Calculated properties

1. vitreous ZrSiO4, reaction Si-O + NH3 → Si-NH2 + H-O of one molecule with one Si-O bond, single site picked for low TS energy, d(Si–O) = 1.64 Å, attacked Si coordination 4 O, leaving O coordination 1 Si + 2 Zr, angles to the bond at that O = 100°, 137°: transition-state theory on r2SCAN+rVV10 (remark: not checked against measurements; a learned potential made the glass; other bonds change too; may be several orders of magnitude too high; the search is unsure in glasses with a metal; no tunnelling or back reaction) log10 of the reaction rate per bond in s⁻¹ at 25 °C, in equilibrium with the gas at 1 bar -5.8